First-principles data

Task: estimate the r2SCAN meta-GGA result for tetragonal Sr₂Cu₂CoO₂S₂ (space group I4/mmm, #139).
Answer: formation enthalpy -1.6 eV/atom

Task: estimate the r2SCAN meta-GGA result for cubic ZrTc intermetallic (space group Pm-3m, #221).
Answer: formation enthalpy -0.4 eV/atom